Computed values

rev-vdW-DF2 predicts that CF3C(O)CO(ads) on Ir(100) has a shortest C-Ir distance (adsorbate C, surface Ir) of 2.03 Å, a shortest O-Ir distance (adsorbate O, surface Ir) of 2.09 Å, a r_max(O–C), adsorbate-internal bonds of 1.42 Å, a d_max(C-C) within the adsorbate of 1.54 Å and a C–F bond length in the adsorbate of 1.35 Å.
rev-vdW-DF2 gives CH2 adsorbed on Si-terminated IrSi(011) (axes b < a < c) precovered with 8.9 CH3 per nm² (slab area 1.57 × 10⁻¹⁴ cm² per cell) (remark: the layer has a lower arrangement that the search missed) a shortest C-Ir distance (adsorbate C, surface Ir) of 2.08 Å and a r_max(C–H), adsorbate-internal bonds of 1.10 Å.